DFT results

[GGA-PBE] Ti2CN (R-3m), neutral N-on-C antisite, 28-atom cell: density of states within about 0.4 eV of the Fermi energy = 0.326 states/eV per atom
[PBE+D3(BJ)] TaW₃S₄Se₄ (P3m1), substitutional Sc on the W site (site 1 of 3), 1 in every 9 substituted: density of states within about 0.4 eV of the Fermi energy = 0.333 states/eV per atom
[r²SCAN] ZrNb₂CN₂ (C2/m), substitutional Hf on the Zr site, 1 in every 5 substituted: density of states within about 0.4 eV of the Fermi energy = 0.351 states/eV per atom
[rev-vdW-DF2] La₄Pb₃ (I-43d): density of states within about 0.4 eV of the Fermi energy = 0.689 states/eV per atom
[r2SCAN+rVV10] Pd₂Si (P31m): density of states within about 0.4 eV of the Fermi energy = 0.203 states/eV per atom
[GGA-PBE] SrHfSb4 (Aem2), W substituting for Hf, 1 in 4: density of states within about 0.4 eV of the Fermi energy = 0.576 states/eV per atom
[WC] LaCu₂Ge₂ (I4/mmm), neutral Ge vacancy, supercell of 25 atoms: density of states within about 0.4 eV of the Fermi energy = 0.348 states/eV per atom
[GGA-PBEsol] CoNi₂Si₆ (P-3m1), substitutional In on the Si site (next to 4 Ni), 16.7% In-doped: density of states within about 0.4 eV of the Fermi energy = 0.250 states/eV per atom
[GFN1-xTB (tight binding)] W₂MoReSe₈ (Pmm2), substitutional As on the Se site (site 1 of 4), 1 in every 16 substituted: density of states within about 0.4 eV of the Fermi energy = 0.314 states/eV per atom
[GGA-PBE] ordered Hf₀.₆Zr₀.₄N (C2/m), substitutional C on the N site (next to 6 Hf), 1 in every 15 substituted: density of states within about 0.4 eV of the Fermi energy = 0.299 states/eV per atom
[GGA-PBEsol] ordered W₀.₅Mo₀.₅Si₂ (Cmme): density of states within about 0.4 eV of the Fermi energy = 0.122 states/eV per atom
[GGA-PBE] CsCl-type LaHg (Pm-3m), neutral La vacancy, 32-atom cell (remark: doubtful): density of states within about 0.4 eV of the Fermi energy = 1.125 states/eV per atom
[GFN1-xTB (tight binding)] Si₂CGe (P3m1), neutral H in an interstitial position, supercell of 32 atoms: density of states within about 0.4 eV of the Fermi energy = 0.099 states/eV per atom
[DFT-LDA] ordered Ta₀.₆Nb₀.₄C (Immm) (remark: doubtful): density of states within about 0.4 eV of the Fermi energy = 0.327 states/eV per atom
[DFT-LDA] WN(10-10) surface (P6₃mc), t_film = 10.0 Å: density of states within about 0.4 eV of the Fermi energy = 0.590 states/eV per atom
[PBE+D4] La2C3 (I-43d), neutral C vacancy, 40-atom cell: density of states within about 0.4 eV of the Fermi energy = 0.565 states/eV per atom
[GGA-PBE] TaMoS₂Se₂ (P-6m2), neutral Se-on-Ta antisite, supercell of 24 atoms (remark: doubtful): density of states within about 0.4 eV of the Fermi energy = 0.232 states/eV per atom
[r²SCAN] TaW₂N₃ (R32), ε_biaxial = +2%, strain plane (0001): density of states within about 0.4 eV of the Fermi energy = 0.455 states/eV per atom
[r2SCAN+D3(BJ)] Pt4S3Se5 (P3m1) (remark: doubtful): density of states within about 0.4 eV of the Fermi energy = 0.172 states/eV per atom
[r²SCAN] lautite (CuAsS) (Pnma), Si substituting for As, 1 in 8: density of states within about 0.4 eV of the Fermi energy = 0.187 states/eV per atom
[vdW-DF-cx] La2CoIn8 (P4/mmm): density of states within about 0.4 eV of the Fermi energy = 0.481 states/eV per atom
[r²SCAN] bct Sn (I4/mmm): density of states within about 0.4 eV of the Fermi energy = 0.522 states/eV per atom
[r²SCAN] Nb₂CAs MAX phase: density of states within about 0.4 eV of the Fermi energy = 0.339 states/eV per atom
[GGA-PBE] ordered WGe₀.₅Si₁.₅ (Cmmm), substitutional vanadium on the W site (next to 10 Si), 1 in every 8 substituted: density of states within about 0.4 eV of the Fermi energy = 0.207 states/eV per atom